Simulation summary

Formula & Symmetry & Case & Method & Remark & Result & experiment \\
\hline
trigonal GST-147 & - & Ir at the Sb position ($\mathrm{Ir_{Sb}}$) (site 2 of 2), 1 in 12 & r2SCAN50 & - & calculated largest energy gap near the Fermi level 1.809 eV; calculated HOMO-LUMO energy gap ΔE$_{HL}$ 1.809 eV & GeSb4Te7 (amorphous): optical gap = 0.5 eV (film, optical transmission) \\
hexagonal Ca$_{3}$NSb & P6$_{3}$/mmc & As at the Sb position ($\mathrm{As_{Sb}}$), 1 in 6 & DFT-r2SCAN & - & lattice constant a 6.813 Å; c-axis length 5.951 Å; avg. dopant–NN distance (12 neighbors) 3.506 Å; relative variation of the volume per atom -1.388 % & - \\
monoclinic NbHf$_{4}$C$_{2}$N$_{3}$ & Cm & neutral vacancy on the Hf sublattice ($\mathrm{V_{Hf}}$) (site 2 of 4), 30-atom cell & DFT-r2SCAN & - & mean outward displacement of first-shell atoms from the defect site 0.115 Å; largest host-atom relaxation distance 0.156 Å & - \\
tetragonal LiKS & P4/nmm & (100)-oriented surface, 12.8 Å film & HISS & - & calculated VBM–CBM gap 3.73 eV & - \\
Zr2V2CuAg3Ga8 & Fmm2 & - & MACE-MPA-0 (machine-learned potential) & - & bulk modulus 97 GPa & - \\
perovskite zinc metagermanate & Pnma & (001)-oriented surface, 5.0 Å film & HSEsol & - & calculated VBM–CBM gap 3.23 eV & - \\
tetragonal ordered Hf$_{0.875}$Ti$_{0.125}$C & P4/mmm & neutral vacancy on the C sublattice ($\mathrm{V_{C}}$) (site 2 of 4), 32-atom cell, from the pure elements & AM05 & doubtful: it includes the strain energy of another functional's geometry & E$_{form}$ 1.53 eV & - \\
Mo2Zn & P-3m1 & (10-10) surface, 7.7 Å film & DFT-HSE06 & - & calculated VBM–CBM gap 0.00 eV & - \\
orthorhombic AlIn$_{2}$As$_{3}$ & Imm2 & (010)-oriented surface, 12.6 Å film & HSE06@PBE & - & ionization energy 5.27 eV & - \\
BaCoRhGe2 & I-4m2 & (100) surface, 8.1 Å film & optPBE-vdW & doubtful: it includes the strain energy of another functional's geometry & surface energy γ 1.15 J/m^2 & - \\
monoclinic Al$_{4}$Au$_{8}$Ca & C2/m & neutral Al self-interstitial ($\mathrm{Al_{i}}$), 26-atom cell & HSEsol & - & DOS within ~0.4 eV of E$_{F}$ 0.256 states/eV per atom & - \\
tetragonal Al$_{2}$ZnSc$_{2}$ & P4/mbm & Ga at the Al position ($\mathrm{Ga_{Al}}$), 1 in 16 & DFT-r2SCAN & - & substitution energy -0.42 eV & - \\